tetragonal H5 In1 K2 (space group #123) by BLYP => electron effective mass m* 0.42 m_0
rhombohedral ordered Cd0.2Zn0.8S (space group #160) by DFT (LDA) => electron effective mass m* 0.14 m_0
monoclinic I4 In2 Pb1 (space group #12) by BEEF-vdW => electron effective mass m* 0.44 m_0
rhombohedral Br6 Ga1 Nb1 (space group #148) by DFT-PBEsol => electron effective mass m* 0.31 m_0
Ga4NAs2Sb (space group I-42m) by DFT-PBEsol (remark: doubtful: the gap is so narrow that the bands may be inverted) => electron effective mass m* 0.03 m_0
Ag2ZnI4 (space group I-4) by MN15-L => electron effective mass m* 0.24 m_0
trigonal B6 P1 Sb5 (space group #157) by DFT-PBEsol => electron effective mass m* 0.30 m_0
B2NP (space group R3m) by TASK => electron effective mass m* 0.38 m_0
K4Sr4AsPBi2 (space group I4mm) by r²SCAN+SOC => electron effective mass m* 0.22 m_0
rhombohedral Cu1 Na5 Sb2 (space group #166) by DFT-PBEsol => electron effective mass m* 0.41 m_0
trigonal Ge1 H1 In1 Sr1 (space group #156) by DFT-r2SCAN => electron effective mass m* 0.26 m_0
rhombohedral Al2 Hf1 Mg1 O6 (space group #146) by MVS => electron effective mass m* 0.87 m_0
FrOsF6 (space group R-3) by SCAN+rVV10 (remark: doubtful) => electron effective mass m* 5.34 m_0
Fr2K4I4BrCl (space group Cm) by DFT-r2SCAN => electron effective mass m* 0.37 m_0
monoclinic S3 Se3 Ti1 Zr1 (space group #6) by rVV10 => electron effective mass m* 0.46 m_0
CsRbNiO2 (space group Cmcm) by DFT-PBEsol => electron effective mass m* 4.43 m_0
monoclinic Br5 Li1 Na2 Tl2 (space group #12) by DFT-r2SCAN => electron effective mass m* 0.66 m_0
InGeS3 (space group C2/m) by mBJ => electron effective mass m* 0.38 m_0
half-Heusler TiIrAs (space group #216) by DFT-PBEsol (remark: doubtful) => electron effective mass m* 0.25 m_0
orthorhombic ordered AlP0.25As0.75 (space group #25) by DFT-r2SCAN => electron effective mass m* 0.31 m_0
tetragonal Mg3 Se1 Te2 (space group #119) by DFT-PBEsol => electron effective mass m* 0.19 m_0
trigonal Ag1 Li1 Te2 Zn1 (space group #156) by DFT-PBEsol => electron effective mass m* 0.07 m_0
trigonal S1 Se5 Sn2 Ti1 (space group #156) by r²SCAN+rVV10 (remark: doubtful: the gap is so narrow that the bands may be inverted) => electron effective mass m* 0.65 m_0
trigonal Hf1 O6 Zr2 (space group #162) by AM05+U (remark: doubtful) => electron effective mass m* 1.09 m_0
cubic Bi1 O6 Sr2 Ta1 (space group #225) by PBEsol+SOC => electron effective mass m* 0.47 m_0
MgGa2GeN4 (space group Pm) by DFT (LDA) => electron effective mass m* 0.20 m_0
Cd3ZnS3Te (space group R3m) by DFT-r2SCAN => electron effective mass m* 0.14 m_0
triclinic As2 Cl3 F5 Rb2 (space group #1) by WC (remark: doubtful) => electron effective mass m* 2.20 m_0
triclinic Br3 Cl1 I8 (space group #1) by HSE06+D3(BJ) (remark: doubtful) => electron effective mass m* 1.34 m_0
monoclinic K2 S4 Zn1 Zr1 (space group #10) by DFT-r2SCAN => electron effective mass m* 0.57 m_0
rhombohedral Ba1 Bi1 Br1 Mg1 (space group #166) by DFT (LDA) => electron effective mass m* 0.18 m_0
rhombohedral Al1 B1 Ga3 N5 (space group #160) by DFT-r2SCAN => electron effective mass m* 0.26 m_0